Calculated properties

ordered Hf0.5Zr1.5O2STe in P1 / DFT-PBE (remark: doubtful: it includes the strain energy of another functional's geometry) / energy of mixing from Zr2O2STe and Hf2O2STe in the P21 structure -1.581 meV/atom
ZrHfO2STe in P21 / DFT-r2SCAN (remark: doubtful: it includes the strain energy of another functional's geometry) / energy of mixing from Zr2O2STe and Hf2O2STe in the P21 structure 0.471 meV/atom